Computed values

When monoclinic potassium sodium cerium oxide (K2Na2CeO4) (C2/m) is calculated with DFT (r2SCAN), the calculated energy band gap is 2.6 eV.
We ran r²SCAN+rVV10 on monoclinic sodium cadmium chloride (Na2Cd3Cl8) (C2/m) and found that its effective mass of electrons is 0.43 m_e.
When tetragonal copper magnesium titanium sulfide (Cu2MgTiS4) (I-42m) is calculated with DFT (r2SCAN), the average QTAIM atomic volume of Cu is 13.8 Å^3, the average QTAIM atomic volume of Mg is 6.3 Å^3, the average QTAIM atomic volume of Ti is 10.5 Å^3 and the average QTAIM atomic volume of S is 28.0 Å^3.
We ran r²SCAN+rVV10 on Pd3IrSe8 (R-3m) and found that its CIE L* is 75, its CIE a* is 1, its color parameter b* is 5 and its C* value in CIELAB color space is 5.